Calculated properties

crystal, symmetry, case, method, remark, result
Nb₂RuCo₃ intermetallic, R3̄m, ε_biax = +3% in the (0001) plane, SCAN, -, average DOS within approximately ±0.2 eV of the Fermi level 1.486 states/eV per atom
zinc vanadium sulfide (ZnV₂S₆), C2/m, -, optB88-vdW, doubtful, average DOS within approximately ±0.2 eV of the Fermi level 0.518 states/eV per atom
PtAu₄Zn₄ intermetallic, I4/mmm, -, DFT-PBEsol, -, average DOS within approximately ±0.2 eV of the Fermi level 0.339 states/eV per atom
V₂RhCo intermetallic, P4/mmm, -, AM05, -, average DOS within approximately ±0.2 eV of the Fermi level 1.158 states/eV per atom; mean Fermi speed 3.138 10⁵ m/s
Pt5Zn3, Cmmm, -1% uniaxial strain along [001], WC, -, average DOS within approximately ±0.2 eV of the Fermi level 0.551 states/eV per atom
La₃Rh₂CdGa₂ intermetallic, Amm2, cell parameters taken from La₃Rh₂InGa₂, DFT (LDA), -, average DOS within approximately ±0.2 eV of the Fermi level 0.795 states/eV per atom
calcium silver mercury arsenide (Ca₂AgHgAs₂), P6̄m2, cell parameters taken from Ca₂AgAuAs₂, r2SCAN-L, -, average DOS within approximately ±0.2 eV of the Fermi level 0.509 states/eV per atom
MgGdPd₄In₂ intermetallic, R3̄m, -, PBEsol+SOC, -, average DOS within approximately ±0.2 eV of the Fermi level 0.390 states/eV per atom; max. atomic spin moment ms 6.762 μB; largest absolute orbital contribution to an atom's magnetic moment 0.039 μB
L12 TiCo₃, Pm3̄m, -, DFT (LDA), -, average DOS within approximately ±0.2 eV of the Fermi level 1.427 states/eV per atom; mean Fermi speed 2.371 10⁵ m/s; max. atomic spin moment ms 0.002 μB
A15 Zr3Au, Pm-3n, -, OFR2, -, average DOS within approximately ±0.2 eV of the Fermi level 1.046 states/eV per atom
barium lanthanum iron oxide (BaLa₂FeO₆), R3̄, cell parameters taken from BaSc₂FeO₆, DFT-r2SCAN, doubtful, average DOS within approximately ±0.2 eV of the Fermi level 0.334 states/eV per atom; electron spin polarization in an energy window around EF 80.95 %
Zr₂Al₃ intermetallic, Fdd2, ε_biax = -2% in the (001) plane, rVV10, -, average DOS within approximately ±0.2 eV of the Fermi level 0.559 states/eV per atom; energy difference ΔE with respect to the unstrained lattice 11.35 meV per atom; avg. in-plane stress (+ = tension) -5.088 GPa
Hf2O3, C2/m, -, DFT-PBEsol, -, average DOS within approximately ±0.2 eV of the Fermi level 0.361 states/eV per atom; GH 75.81 GPa; Hill-averaged Young's modulus 195.6 GPa; VRH Poisson's ratio 0.290; polycrystalline P-wave velocity 4.905 km s⁻¹; transverse elastic wave velocity in the polycrystal 2.667 km s⁻¹
Mg₂Hg₂S₃Se, R3̄m, -, WC, -, average DOS within approximately ±0.2 eV of the Fermi level 0.223 states/eV per atom
SrRh₂SiGe, I4mm, -, DFT-r2SCAN, -, average DOS within approximately ±0.2 eV of the Fermi level 0.287 states/eV per atom
Co₂Pt₇ intermetallic, P3̄1m, -, MS-PBEl, -, average DOS within approximately ±0.2 eV of the Fermi level 0.799 states/eV per atom; electron spin polarization in an energy window around EF -4.62 %; max. atomic spin moment ms 2.179 μB